Computed values

DFT (PBEsol) gives an Al dopant on a Zn site in tetragonal FeIr2Zn (P4/mmm, No. 123) (1 in 8) a substitution energy E_sub of -1.21 eV.

WC gives a Sc dopant on a Zr site in monoclinic ZrSnS4 (P21, No. 4) (1 in 4) (remark: doubtful: it includes the strain energy of another functional's geometry) a substitution energy E_sub of 0.55 eV.

DFT (r2SCAN) predicts that Pd substituting for Pt in Ba2PtZn2 (C2/m) (1 in 6) has a substitution energy E_sub of 0.61 eV.

DFT (PBEsol) predicts that a Li dopant on an Ag site in tetragonal AgAu2InSb2 (P-4m2, No. 115) (1 in 4) has a substitution energy E_sub of -1.46 eV.

r2SCAN+SOC gives a Sn dopant on a Si site (site 5 of 7) in orthorhombic Si11C (Pmm2, No. 25) (1 in 44) (remark: doubtful: it includes the strain energy of another functional's geometry) a substitution energy E_sub of 0.92 eV.

MACE-MPA-0+D3(BJ) (machine-learned potential) predicts that a Ga dopant on an Al site (site 2 of 3) in triclinic InAl3P3As (P1, No. 1) (1 in 12) has a substitution energy E_sub of 0.29 eV.

DFT (LDA) gives an O dopant on a N site (next to 1 Al, 1 In and 4 Sc) in orthorhombic Sc5In2AlN8 (C222, No. 21) (1 in 16) (remark: doubtful: it includes the strain energy of another functional's geometry) a substitution energy E_sub of -2.36 eV.

r2SCAN+D3(BJ)-ATM predicts that V substituting for Zn in Hg2Zn2SeTe3 (P-4m2) (1 in 8) (remark: doubtful: it includes the strain energy of another functional's geometry) has a substitution energy E_sub of 0.47 eV.

r2SCAN+D3(BJ)+SOC gives a Cl dopant on a S site in cubic MgHg3S4 (P-43m, No. 215) (1 in 32) (remark: doubtful: it includes the strain energy of another functional's geometry) a substitution energy E_sub of -0.12 eV.

r2SCAN+SOC gives a Zr dopant on a vanadium site in cubic VCo3 (Pm-3m, No. 221) (1 in 8) a substitution energy E_sub of 0.44 eV.

PET-OMat-S (machine-learned potential) predicts that a Ti dopant on a Ca site in hexagonal CaCo3Ga2 (P6/mmm, No. 191) (1 in 6) has a substitution energy E_sub of 0.48 eV.

DFT (r2SCAN) predicts that a Cd dopant on an In site (site 2 of 5) in monoclinic In5GaP3As3 (Pm, No. 6) (1 in 10) has a substitution energy E_sub of 0.94 eV.

DFT (r2SCAN) gives a Zn dopant on a Pd site in cubic VPd12 (Im-3, No. 204) (1 in 24) a substitution energy E_sub of -1.25 eV.

PET-OMat-S (machine-learned potential) predicts that Sb substituting for Si in FeAl3Si2 (Pbcn) (1 in 8) has a substitution energy E_sub of 0.92 eV.

DFT (PBEsol) gives a Cu dopant on an Ag site (next to 10 Ag and 2 Sn) in tetragonal Ag8Sn (I4/mmm, No. 139) (1 in 24) a substitution energy E_sub of 0.33 eV.

MACE-MPA-0 (machine-learned potential) predicts that a N dopant on an O site (4-fold site) in trigonal BaTiAs2O8 (P-3, No. 147) (1 in 24) has a substitution energy E_sub of 4.35 eV.

mBEEF gives a Cl dopant on a S site in tetragonal CdZn3S2Te2 (P-4m2, No. 115) (1 in 8) (remark: doubtful: it includes the strain energy of another functional's geometry) a substitution energy E_sub of 1.27 eV.

DFT (PBEsol) predicts that an In dopant on a Hg site (site 3 of 5) in trigonal Hg5ZnTe6 (P3m1, No. 156) (1 in 15) (remark: doubtful) has a substitution energy E_sub of 0.07 eV.

hybrid DFT (HSE06) predicts that a Ti dopant on a W site in tetragonal Co2WSi2 (I4/mmm, No. 139) (1 in 5) has a substitution energy E_sub of -2.85 eV.

optB88-vdW predicts that a Zn dopant on a Co site in orthorhombic Y5Co2Pt (Fmmm, No. 69) (1 in 8) (remark: doubtful: it includes the strain energy of another functional's geometry) has a substitution energy E_sub of 0.33 eV.

r2SCAN+rVV10 predicts that a Zr dopant on a Ti site in trigonal TiSn3S2Se6 (P3m1, No. 156) (1 in 4) has a substitution energy E_sub of -0.97 eV.

DFT (PBEsol) gives a B dopant on an Al site in B8 aluminium arsenide (1 in 18) a substitution energy E_sub of 2.58 eV.

SOGGA predicts that a Zn dopant on an As site in triclinic Ag2AlAsS4 (P1, No. 1) (1 in 4) has a substitution energy E_sub of -1.18 eV.

hybrid DFT (HSE06) gives an In dopant on a Ge site in tetragonal Zr5TaGe4 (P4/m, No. 83) (1 in 12) (remark: doubtful: it includes the strain energy of another functional's geometry) a substitution energy E_sub of 2.04 eV.

SCAN gives a Pb dopant on a Cu site (site 1 of 2) in kesterite-type CZGS (1 in 8) (remark: doubtful: it includes the strain energy of another functional's geometry) a substitution energy E_sub of 2.49 eV.

DFT (PBEsol) gives Re substituting for Si in Ti5Si3 (P63/mcm) (1 in 12) a substitution energy E_sub of 2.58 eV.

DFT (r2SCAN) predicts that a Pb dopant on an In site in tetragonal Zr2AgIn (I4/mmm, No. 139) (1 in 8) has a substitution energy E_sub of 0.12 eV.

hybrid DFT (HSE06) predicts that a Bi dopant on a S site (site 1 of 3) in monoclinic WSn3S5Se3 (Cm, No. 8) (1 in 10) has a substitution energy E_sub of 0.17 eV.

DFT (PBEsol) predicts that a Cl dopant on an O site (next to 2 In and 1 Ir) in monoclinic IrInO4 (P21/c, No. 14) (1 in 16) has a substitution energy E_sub of 1.93 eV.

hybrid DFT (HSE06) gives a vanadium dopant on a Zr site in tetragonal Zr2PtGa2 (P4/mbm, No. 127) (1 in 12) a substitution energy E_sub of 1.16 eV.

r2SCAN+rVV10 predicts that an As dopant on a Se site in rhombohedral Sn3Ge4SeTe6 (R3m, No. 160) (1 in 4) has a substitution energy E_sub of 0.81 eV.

DFT (PBEsol) gives a Sb dopant on a Se site (next to 4 Zn) in tetragonal CdZn3Se4 (P-4m2, No. 115) (1 in 16) a substitution energy E_sub of 2.30 eV.